{"formula": "tetragonal spinel CdMn2O4", "case": "double counting: following, kelvin: 600", "xc": "PBEsol+DMFT at 600 K", "spectral weight on magnetic ions normalised to the total at the poorer edge of the DMFT energy gap, assigned 0 if there is no gap or a broad band sets it [%]": 65}
{"formula": "MnGe", "sg": "P63/mmc", "case": "double counting: fixed, kelvin: 600", "xc": "PBEsol+DMFT at 600 K with a fixed double counting", "spectral weight on magnetic ions normalised to the total at the poorer edge of the DMFT energy gap, assigned 0 if there is no gap or a broad band sets it [%]": 0.0}
{"formula": "BaLa2Cr2TiO9", "sg": "Cmmm", "xc": "PBEsol+DMFT at 600 K", "spectral weight on magnetic ions normalised to the total at the poorer edge of the DMFT energy gap, assigned 0 if there is no gap or a broad band sets it [%]": 40}
{"formula": "dysprosium iron germanide DyFeGe2", "sg": "P21/m, No. 11", "xc": "PBEsol+DMFT at 600 K with a fixed double counting", "remark": "4f levels left out", "spectral weight on magnetic ions normalised to the total at the poorer edge of the DMFT energy gap, assigned 0 if there is no gap or a broad band sets it [%]": 0.0}